Simulation summary

RPBE gives Ti at the coincidence interface of Rh(111) with bcc Ta(110) (one solute atom per 0.75 nm², matched at 6:5 surface cells, rotated by 19.5°, Ta strained by -0.4% and -2.4%) (remark: the same calculation in r2SCAN missed its lab check; an idealized interface, with no sites tried inside the Ta; the conductor would break within itself first) a change in Griffith work of interfacial separation per solute atom (Rice-Wang, negative if embrittling), solute on the rhodium fracture surface of -0.42 eV.

optB88-vdW//rev-vdW-DF2 gives the reaction SiH(CH3)2* → Si(CH3)2* + H* on Pt(111) (remark: the same calculation in rev-vdW-DF2 missed its lab check; no saddle was found on the path; the top lies below the separated reactants or products) a ΔE_max of the proposed path vs. adsorbed reactant of -0.01 eV.

DFT-r2SCAN gives the recoil ejection of Cl from the surface of initially bare Cu(111), then modified (added Cl: 18.2 per nm²) (kick along the outward normal to the Cl atom, which has 2 Cl-Cu bonds to the surface and is outermost, 0.66 nm² cell at 0 K) (remark: this method missed its lab check on differences between elements' cohesive energies) an unrelaxed removal energy of neutral Cl (all atoms fixed) of 3.82 eV.

binary-encounter-Bethe (BEB) theory on G0W0 levels//ωB97X-D3(BJ) gives gaseous MnCp(CO)(NH3) (name: ammine(carbonyl)(cyclopentadienyl)manganese) (remark: not checked against measurements; a ground state's spin is unsure) an electron-impact ionization rate constant (Maxwellian EEDF, Te = 2 eV) of 1.9e-15 m³/s, an electron-impact ionization rate constant (Maxwellian EEDF, Te = 3 eV) of 9.3e-15 m³/s, an electron-impact ionization rate constant (Maxwellian EEDF, Te = 5 eV) of 4.3e-14 m³/s and an electron-impact ionization rate constant (Maxwellian EEDF, Te = 10 eV) of 1.8e-13 m³/s.

CCSD(T) with measured sublimation enthalpies gives the WCl6/Al(CH3)3 process for W, WCl6(g) + 3 Al(CH3)3(g) → W(s) + 3 Al(CH3)Cl2(g) + 3 C2H6(g) a reaction enthalpy ΔH at T = 298 K of -8.46 eV.

PBEsol on r²SCAN geometries predicts that osmium diffusion by exchange with a vacancy in cubic Al2Pt (space group Fm-3m, cubic) (Al-site substitutional–vacancy pair, vacancy also on the Al site) (remark: not checked against measurements) has a binding energy of the solute–vacancy pair (positive values mean binding) of 0.88 eV.

rev-vdW-DF2 predicts that TiN(100) with one N at 4.3 Å depth replaced by Rh has a Δz of Rh from the topmost clean-surface atoms (positive outward) of -4.18 Å, a Rh off-centering distance of 0.11 Å, a Rh–Ti nearest-neighbour distance of 2.30 Å, a q_Bader(Rh) of -1.17 e and a maximum host-atom displacement of 0.38 Å.

rev-vdW-DF2//r²SCAN+rVV10 gives the etch step Cl2(g) → Cl (on 1 Ga) + Cl (on 1 Sb) (Cl2 breaking its Cl-Cl bond) on bare GaSb(110) (1.58 nm² cell) (remark: not checked against measurements) a reaction energy from separated reactants to product of -3.04 eV.

DFT-r2SCAN predicts that Co on Ga's site in α-Ga2O3 (space group R-3c) has a number of unpaired electrons in the +2 charge state of 2, a number of unpaired electrons in the +1 charge state of 1, a number of unpaired electrons in the 0 charge state of 0.0, a number of unpaired electrons in the -1 charge state of 3, a Co local moment for q = +2 (PAW sphere) of 1.25 μB and a Co local moment for q = +1 (PAW sphere) of 0.92 μB.

DFT-r2SCAN gives an O atom (bonded to 3 Ga; 3.84 Å from the defect) at an O vacancy (charge +2; the missing O was bonded to 3 Ga; nearest metals Ga at 2.0 Å, Ga at 2.1 Å, Ga at 2.7 Å, Ga at 2.9 Å and Ga at 3.3 Å) in amorphous Ga-Zn oxide (Ga:Zn = 5:1) (remark: not checked against measurements; a learned potential made the glass; includes a lasting rearrangement of the glass; without the cell's charged background, about 0.2 eV higher per unit of positive charge; with the core hole its sign may differ) an initial-state O 1s core-level shift (CLS) from the mean O binding energy in the defect-free film of -0.15 eV and an initial-state O 1s core-level shift (CLS) from the same atom's binding energy in the pristine structure of -0.08 eV.

DFT-HSE06 gives a near-interface In vacancy at HfO2 on In-terminated InAs(001) (6.7 Å into the InAs from interface 2, the lower cation-terminated (001) face of InAs against HfO2, at a site bonded to 4 As) (remark: one site in one model; the defect moves or rebonds away from this site) a net spin polarization N↑ − N↓ in charge state +1 of 0.00 μB and a shortest As-As distance across the vacancy in charge state +1 of 2.48 Å.

HSE06 on r²SCAN geometries predicts that cubic BN (F-43m) doped with Zn on 1.56% of the B sites (1.3×10²¹ cm⁻³) (neutral dopants in a periodic supercell, undoped r2SCAN lattice parameters, without SOC) (remark: not checked against measurements; its carriers are neither clearly free nor bound; the valence band edge is ill-defined) has a calculated mean height above the valence band edge of the minority-spin impurity band in the forbidden gap of 0.49 eV, a calculated lower edge of the minority-spin impurity band in the gap relative to the VBM of 0.38 eV, a calculated in-gap impurity band (IB) upper edge for minority spin (VBM = 0) of 0.61 eV, an occupation of the minority-spin impurity band in the band gap of 56 %, a Zn character of the minority-spin in-gap impurity band of 16 % and a proportion of the impurity-induced minority-spin gap states on the zinc atom's nearest neighbours of 38 %.

rev-vdW-DF2 predicts that a 3-layer stack of α-In2Se3-type Ga2Se3 (fourfold side down) in AbBcA BaAcB AbBcA stacking (stacking listed bottom to top, anions in uppercase) (remark: not checked against measurements; rough, as the gap is nearly or fully closed; sensitive to the choice of valence shells) has an out-of-plane distance between the interfacial atomic planes of layers 1 and 2 from the bottom of 3.160 Å and an out-of-plane distance between the interfacial atomic planes of layers 2 and 3 from the bottom of 3.163 Å.

DFT-r2SCAN gives an In atom (bonded to 6 O; 3.26 Å from the defect) at interstitial H (charge -1; as a hydroxyl; nearest metals In at 2.7 Å, In at 2.7 Å, In at 2.7 Å, In at 2.8 Å and Ga at 3.1 Å) in a-InGaZnO (In:Ga:Zn = 3:1:1) (remark: such values missed their lab check, which had only other elements; a learned potential made the glass; metals trap two of the electrons, and in HSE06 such forms are almost never as stable as charge +1; includes a lasting rearrangement of the glass; the sign means little, as η is near 1) a QCC C_Q for In-115 of 197 MHz and an asymmetry parameter of the nuclear quadrupole interaction of 1.

r²SCAN+rVV10 gives a wurtzite Al0.67Sc0.33N(0001) capacitor with short-circuited Mo(110) electrodes (8 cation planes thick, ordered alloy with zigzag chains of the rarer cation, bcc Mo strained to fit the film, abrupt single-domain model, with 1 N removed and 1 O added for each outermost cation at its top interface) (remark: not checked against measurements; such voltages were far off in lab checks, mostly with the wrong sign) a built-in voltage (ΦBn,top − ΦBn,bottom)/q at D = 0 of -0.22 V.

HSE06 on r²SCAN geometries gives the 24 Zn atoms in amorphous In-Zn-O with In:Zn = 2:1 (melt-quench model no. 6, without defects) (remark: such values missed their lab check; a learned potential made the glass) a mean absolute ⁶⁷Zn quadrupolar coupling constant C_Q over all sites of 22.6 MHz, a mean zinc-67 quadrupolar coupling magnitude C_Q for the 19 atoms with 4 oxygen nearest neighbours of 22.0 MHz and a mean zinc-67 quadrupolar coupling magnitude C_Q for the 4 atoms with 5 oxygen nearest neighbours of 18.8 MHz.

DFT-PBEsol predicts that CaTiO3 perovskite (1 W_Ti + 1 Ca vacancy per 8 f.u.) (most favorable arrangement found, cell and ions relaxed, space group P1, referred to pseudo-cubic axes a ≤ b ≤ c) (remark: not checked against measurements) has a unit-cell edge length a of 3.804 Å, a lattice constant b of 3.807 Å, a length of lattice vector c of 3.813 Å and a volume per formula unit of 55.20 Å3.

optB88-vdW//rev-vdW-DF2 gives the step HCHO* → HCO* + H* on p-cymene-precovered Ru(0001) (0.6 p-cymene/nm²) (1.59 nm² cell, cymene: p-cymene) (remark: the same calculation in rev-vdW-DF2 missed its lab check on clean surfaces' barriers) an activation energy (Ea) relative to the adsorbed reactant state of 0.20 eV.

DFT-r2SCAN gives a primary P recoil in cubic InP (space group F-43m, cubic) (E_PKA = 15.7 eV, one run, T = 0 K, 144 atoms, CN = 4 (In), initial velocity along [0.17 -1 0.01], 48° off the PKA→bonded neighbor vector, impact parameter b = 1.7 Å to In 4.6 Å ahead) (remark: not checked against measurements) a stored energy E_stored of the displacement damage after structural relaxation of 4.98 eV.

RPBE gives TaN (space group P-62m) (ε-phase structure, in shear on (01-10) along [2-1-10], other stresses relaxed) a τ_true at shear strain γ = 21% of 28.6 GPa, a τ_true at shear strain γ = 24.5% of 31.2 GPa, a τ_true at shear strain γ = 25.4% of 31.5 GPa, a τ_true at shear strain γ = 26.2% of 31.3 GPa, a τ_true at shear strain γ = 27.1% of 30.1 GPa and a τ_true at shear strain γ = 28% of 27.6 GPa.

r²SCAN ΔSCF on r²SCAN+rVV10 geometries gives a Si atom (in Cl5Si2; bonded to 3 Cl and Si) of the adsorbed product of the step N-H* + Si2Cl6 → N-Si(SiCl3)Cl2* + HCl (SiCl3 = trichlorosilyl) on α-cristobalite SiO2(101) with 4.9 NH2 per nm² (coverage 0.61 per nm²) (remark: not checked against measurements; one of several forms of this termination; the surface is metastable, as it has a lower form; the product may have lower forms) a Si 2p3/2 CLS vs. the Si site with 3 Cl and one Si as bonded neighbors in gas-phase Si2Cl6 of -1.65 eV, a Si 2p3/2 chemical shift in the initial-state approximation, referenced to silicon bonded to 3 Cl and one Si in the free Si2Cl6 molecule of -0.98 eV and a Si 2p3/2 BE shift due to final-state effects (ref. Si bound to 3 Cl and Si in Si2Cl6 vapour) of -0.67 eV.

DFT-r2SCAN predicts that oxygen interstitial migration in hexagonal TaB2 (space group P6/mmm, hexagonal) (remark: not checked against measurements; the real crystal is probably full of vacancies, unlike this ideal one; a lower path may have been missed) has a migration barrier for 3D diffusion without ZPE correction of 1.38 eV and a 3D migration energy barrier Em with zero-point correction of 1.33 eV.

DD-PBE0 on HSE06 geometries gives the La_Hf–W_Hf center in monoclinic HfO2 (space group P2_1/c, monoclinic) (charge -2, spin 3/2, about C1 symmetry, nucleus: Hf with 7 O at 2.06 to 2.19 Å, 3.2 Å from the atom with the most spin) a Voronoi atomic spin population ρ of 0.006 electrons.

r²SCAN ΔSCF on r²SCAN+rVV10 geometries predicts that a C atom (bonded to 3 H and C; C-C 1.52 Å) of intact adsorbed SiH3(NiPr2) on bare (10-10) face of AlN (adsorbate coverage of 1.08 per nm²) (remark: not checked against measurements; at best metastable, as a reacted form is lower) has a C 1s CLS vs. the C site with 3 H and one C as bonded neighbors in gas-phase SiH3(NiPr2) of -0.20 eV, a C 1s chemical shift in the initial-state approximation, referenced to carbon bonded to 3 H and one C in the free SiH3(NiPr2) molecule of 0.99 eV and a C 1s BE shift due to final-state effects (ref. C bound to 3 H and C in SiH3(NiPr2) vapour) of -1.19 eV.